Computed values

* TiO(SO4) (Pnma), (001) surface, ending in O over Ti: r2SCAN meta-GGA calculated surface bandgap E$_{g}$ 1.97 eV
* BaAl$_{2}$(P$_{2}$O$_{7}$)$_{2}$ (P$\bar{1}$, #2), Mg at the Al position: r2SCAN with HSE06 band edges (remark: further charges may be stable) E$_{ZPL}$ (electron capture, initial charge 0) 5.63 eV, d$_{FC}$ (electron capture, initial charge state 0) 1.45 eV, avg. phonon energy (e⁻ capture at q = 0) 95 meV, lower bound on the Huang–Rhys factor S for electron capture in charge state 0 15.3, classical barrier for nonradiative electron capture in the 0 charge state 3.00 eV, photoluminescence peak energy for radiative recombination of a conduction-band electron with the defect in charge state 0 4.18 eV
* (10$\bar{1}$)-oriented Ti$_{2}$Se$_{9}$ surface (P$\bar{1}$, #2), terminated by Se over Se and Se: r2SCAN+rVV10 shift of the outer Se atoms toward the vacuum, relative to the slab midplane 0.02 angstrom
* V$_{3}$Se$_{3}$Te (C2/m, #12), random alloy: r2SCAN meta-GGA mean abs. μ$_{spin}$ in V spheres 1.96 Bohr magnetons
* (101)-oriented Cu$_{2}$AlBSe$_{4}$ surface (I$\bar{4}$, #82), terminated by Cu over Se, from the bulk band edges: HSE06 hybrid DFT ionization energy 5.63 eV
* CaZn3O4 (Cm), Er on Ca's site: r2SCAN with HSE06 band edges (remark: 4f levels left out) (0/+) defect level above the top of the valence band 2.98 eV, donor ionization energy (0/+) 0.04 eV
* (011)-oriented La$_{3}$SiN$_{4}$F surface (Pnma, #62), terminated by F over La: r2SCAN meta-GGA γ$_{surf}$ 0.99 J m⁻²
* (001)-oriented ScPtGa surface (Pnma, #62), terminated by Sc over Pt: r2SCAN meta-GGA γ$_{surf}$ 1.69 J m⁻²
* 4H-carborundum, N interstitial complexed with a N interstitial: HSE06 hybrid DFT (remark: N_i can rearrange into a lower defect) binding energy of the complex for (N$_{i}$-N$_{i}$) (q = 0) formed from N$_{i}$ (q = 0) + N$_{i}$ (q = 0) (positive = bound) 2.42 eV, binding energy of the complex for (N$_{i}$-N$_{i}$) (q = -2) formed from N$_{i}$ (q = -1) + N$_{i}$ (q = -1) (positive = bound) 0.96 eV
* Ca2Bi2O7 (Imma), Ca migration by the vacancy mechanism, charge: 2, path: the easiest: HSE06 on a learned potential's paths migration energy 1.36 eV
* (211)-oriented In$_{3}$SeS$_{3}$ surface (I$\bar{4}$3m, #217), terminated by half a plane of S over In$_{3}$SeS$_{3}$: r2SCAN meta-GGA WF 4.84 eV
* ordered InSb$_{0.75}$As$_{0.25}$ (P$\bar{4}$3m, #215), dilute Al solute: r2SCAN+rVV10 (remark: it replaces In) heat of solution ΔH$_{sol}$ at the solubility limit 0.39 eV, volume change -12.4 Å³ per solute atom
* MgCdSi2P4 (I-4), Li on Mg's site, in the growth that favours it most: r2SCAN with HSE06 band edges (remark: further charges may be stable) formation energy at the VBM for charge state +2 1.93 eV, formation energy at the VBM for charge state +1 1.60 eV, formation energy at the VBM for charge state 0 1.33 eV, formation energy at the VBM for charge state -1 1.54 eV
* Na$_{2}$PtH$_{6}$ (Fm$\bar{3}$m, #225), Pt interstitial: r2SCAN with HSE06 band edges acceptor ionization energy (-/0) 3.99 eV, (-/0) defect level below the bottom of the conduction band 0.62 eV, (2-/-) defect level above the top of the valence band 4.46 eV, (2-/-) defect level below the bottom of the conduction band 0.15 eV
* Y(SeO$_{3}$)F (P2$_{1}$/m, #11), antisite F on the O sublattice, 2e site (0.08, 0.25, 0.48): r2SCAN with HSE06 band edges (0/+) defect level above the top of the valence band 2.24 eV, donor ionization energy (0/+) 3.26 eV, acceptor ionization energy (-/0) 3.25 eV, (-/0) defect level below the bottom of the conduction band 2.25 eV
* (11$\bar{2}$3)-oriented LaIr$_{3}$Si$_{7}$ surface (R$\bar{3}$c, #167), terminated by Si over La, from the bulk band edges: r2SCAN meta-GGA E$_{vac}$ − E$_{CBM}$ 3.03 eV
* Ag$_{2}$BeSiTe$_{4}$ (I$\bar{4}$, #82), neutral vacancy on the Si sublattice, Si-rich conditions: r2SCAN+rVV10 ΔM$_{tot}$ 0.0 Bohr magnetons
* CoAsS (Pmn21), P on S's site: HSE06 hybrid DFT acceptor ionization energy (-/0) 0.01 eV, (-/0) defect level below the bottom of the conduction band 0.80 eV
* Ag$_{2}$Cd$_{3}$P$_{10}$ (R3m, #160), vacancy on the Cd sublattice, at the chemical potential limit most favorable to the defect: r2SCAN with HSE06 band edges (remark: further charges may be stable) formation energy with the Fermi level at midgap 1.53 eV
* (001)-oriented brannerite-type magnesium metavanadate surface (C2/m, #12), terminated by O over V: r2SCAN meta-GGA γ$_{surf}$ 0.52 J m⁻²
* monoclinic hafnium(IV) oxide (P2$_{1}$/c, #14), W at the Hf position complexed with Lu at the Hf position: HSE06 hybrid DFT (remark: some electrons of W_Hf(-3) may be the host's own) binding energy of the complex for Fermi energy at the conduction band edge (positive = bound) -0.56 eV
* Mn$_{2}$SiO$_{4}$ (dimanganese silicate) (Pnma, #62), (110) slab, terminated by 2 O over SiO, from the bulk band edges: HSE06 hybrid DFT E$_{vac}$ − E$_{CBM}$ 3.24 eV
* (111)-oriented TiFe surface (Pm$\bar{3}$m, #221), terminated by half a plane of Fe over Ti: r2SCAN meta-GGA γ$_{surf}$ 3.25 J m⁻²
* zircon-type hafnium(IV) silicate, H interstitial complexed with P at the Si position: r2SCAN meta-GGA (remark: the host may rearrange around P_Si–H_i(-6); some electrons of P_Si–H_i(-6) may be the host's own; P_Si–H_i(-6) may not be converged; some electrons of P_Si(-5) may be the host's own; P_Si(-5) may not be converged) binding energy of the complex for (P$_{Si}$-H$_{i}$) (q = -6) formed from P$_{Si}$ (q = -5) + H$_{i}$ (q = -1) (positive = bound) -0.15 eV